Within DFT-r2SCAN, Hf3TiZn4 (P4/mmm, no. 123) is found to have a cell volume per atom of 17 Å^3/atom.